Simulation summary

the hfac (hexafluoroacetylacetonate) H-loss step Ir(hfac)(CO)2* → Ir(CF3C(O)CC(CF3)O)(CO)2* + H* on Ir(211) precovered with 7.7 CO per nm² (1.82 nm² cell, hfac: hexafluoroacetylacetonate) was studied in harmonic transition-state theory on RPBE//rev-vdW-DF2 (remark: it may split as it lands; may be too fast, as any rise to the separated fragments isn't counted; the reactant is unbound in this method, so this means little), where its lg(k_fwd/s⁻¹) at 200 °C equals -6.0, its lg(k_fwd/s⁻¹) at 300 °C equals -2.7 and its lg(k_fwd/s⁻¹) at 400 °C equals -0.3.
the reaction NH3* + Cl* → NH2* + HCl* on Rh(211) precovered with 5.6 Cl per nm² (1.07 nm² cell) was studied in rev-vdW-DF2 (remark: not checked against measurements), where its reaction energy relative to isolated adsorbed species, without coadsorbate interactions equals 1.16 eV.
A C atom (bonded to 3 H and N; C-N 1.44 Å; one of 4 alike) of intact adsorbed Sn(NMe2)4 on clean W(110) (surface coverage 0.88 nm⁻²) was studied in r2SCAN ΔSCF on r2SCAN+rVV10 geometries (remark: its lab check passed, but had no case like this; at best metastable, as a reacted form is lower), where its C 1s core-level binding energy relative to EF (calibrated against one experimental peak) equals 285.04 eV.
gas-phase ligand exchange between Hf(CH3O)(CH3)3 and Al(CH3)3 to form Hf(CH3)4 and Al(CH3O)(CH3)2 was studied in collision-limit rate theory on CCSD(T)//ωB97X-D3(BJ) (remark: not checked against measurements; no saddle was found, and the real rate may be far lower), where its common logarithm of an upper bound on the second-order rate coefficient in cm³ molecule⁻¹ s⁻¹ at 100 °C in the infinite-pressure limit equals -17.9, its common logarithm of an upper bound on the second-order rate coefficient in cm³ molecule⁻¹ s⁻¹ at 200 °C in the infinite-pressure limit equals -16.1, its common logarithm of an upper bound on the second-order rate coefficient in cm³ molecule⁻¹ s⁻¹ at 300 °C in the infinite-pressure limit equals -14.9 and its common logarithm of an upper bound on the second-order rate coefficient in cm³ molecule⁻¹ s⁻¹ at 400 °C in the infinite-pressure limit equals -14.0.
An O atom (bonded to 2 Ga and 2 Zn; 2.95 Å from the defect) at an O vacancy (charge 0; the missing O was bonded to 3 Ga; nearest metals Ga at 1.4 Å, Ga at 1.6 Å, Ga at 2.0 Å, Ga at 2.8 Å and Zn at 3.1 Å) in amorphous Ga-Zn oxide (Ga:Zn = 5:1) was studied in r2SCAN (remark: such values missed their lab check; a learned potential made the glass; the sign means little, as η is near 1), where its ¹⁷O quadrupole coupling constant (C_Q) equals 2.92 MHz and its quadrupolar asymmetry equals 0.92.
Within LAK on r2SCAN geometries, an O atom (bonded to 1 In, 1 Ga and 2 Zn at 1.89 to 2.15 Å) in amorphous In-Ga-Zn oxide (In:Ga:Zn = 2:3:1) (defect-free, quenched sample 8) (remark: such values missed their lab check; a learned potential made the glass) is found to have a ¹⁷O quadrupole coupling constant (C_Q) of -2.39 MHz.
Within PBEsol on r2SCAN geometries, platinum impurity atoms dissolved in hexagonal MoC (P-6m2, no. 187) (chemical-potential range limited by precipitation of the pure elements or by vacancies forming spontaneously, without other compounds as competing phases) (remark: the same calculation in r2SCAN missed its lab check; this route is in doubt) is found to have an equilibrium activation energy Q for diffusion via C vacancies in the Mo-rich limit, measured from its lowest-energy site of 7.71 eV and an equilibrium Ea for C-vacancy-assisted diffusion from the ground-state site, C-rich of 9.05 eV.
A zinc–calcium defect pair (Zn(Al)–Ca(Al)) in AlN (charge 0, spin 1, about C1 symmetry, nucleus: Al with 4 N at 1.86 to 1.89 Å, 3.99 Å from the atom with the most spin) was studied in HSE06 (remark: the isotropic part lacks core polarization), where its ²⁷Al isotropic hyperfine coupling constant equals -13.6 MHz and its b(²⁷Al) = (A∥ − A_iso)/2 equals 0.33 MHz.